Simulation summary

Within DFT-PBEsol, the antimony impurity atom on the (111) facet of Cu (space group Fm-3m) (unreconstructed vicinal (557), A-type steps, 12.4 Å terraces, Sb adatom attached to the step, one per 7.6 Å of step length) (remark: converged only to about 0.04 eV) is found to have a WF shift vs. the pristine surface of 0.05 eV.